DFT results

HSE run on ordered Ag₂AuTa₀.₅Nb₀.₅S₄ (space group P4̄m2, #115), biaxial ε_∥ = -1%, (001) plane finished: volume = 28 Å³ per atom
GGA-PBEsol run on LiZn₂AlSe₄ (space group I4̄, #82) finished: volume = 22 Å³ per atom
r²SCAN run on ScAsO₄ (space group I4₁/a, #88) finished: volume = 10 Å³ per atom
GGA-PBEsol run on Fe₃Co₂ (space group Fmmm, #69) finished: volume = 11 Å³ per atom
r²SCAN run on ZnCuTeF (space group P4/nmm, #129) finished: volume = 16 Å³ per atom
r²SCAN run on ordered Ba₀.₇₅Sr₀.₂₅Mg (space group Im3̄m, #229) finished: volume = 41 Å³ per atom
rVV10 run on PdSnTe₄ (space group C2/m, #12) finished: volume = 30 Å³ per atom
DFT-LDA run on MgPb₄S₅ (space group R3̄m, #166) finished: volume = 24 Å³ per atom